Simulation summary

LAK on r2SCAN geometries predicts that a Zn atom (bonded to 6 O at 1.95 to 2.27 Å) in a-InGaZnO<sub>4</sub> (pristine structure from quench run 7) (remark: such values missed their lab check; a learned potential made the glass) has a ⁶⁷Zn quadrupole coupling constant (C_Q) of -19.3 MHz.